DFT results

PET-OMAD-S (machine-learned potential) run on ordered Sn0.5Ge0.5 [Fmmm, orthorhombic], [010]–[100] shear strain: +1.5% finished: lowest optical phonon frequency at Γ (imaginary shown as negative) = 42.65 cm-1
rigid-ion Morse (force field) run on θ-Al2O3 [C2/m, monoclinic], +1% strain applied along the [010] axis finished: lowest optical phonon frequency at Γ (imaginary shown as negative) = 178.2 cm-1
r2SCAN run on K2MgH4 [I4/mmm, tetragonal] finished: lowest optical phonon frequency at Γ (imaginary shown as negative) = 114.0 cm-1, orientationally averaged electronic relative permittivity εr,∞ = 2.961, static refractive index n(0) averaged over directions = 1.721, optical anisotropy Δn (ne − no) = -0.025
MACE-MPA-0 (machine-learned potential) run on PbZnSeTe [R3m, rhombohedral] finished: lowest optical phonon frequency at Γ (imaginary shown as negative) = 19.80 cm-1